DFT results

crystal	system	method	remark	harmonic wavenumber (intensity-weighted mean) [cm-1]
α-cristobalite SiO2(101) surface with 4.9 single silanol groups per nm²	band of the bend of OH bonded to Si (3 modes per cell) at the reacting site after the step O-H* + Mo(NMe2)4 → O-Mo(NMe2)3* + HNMe2, A_cell = 1.6 nm²	r²SCAN+rVV10	such values missed their lab check in r2SCAN+rVV10; the product may have lower forms	1026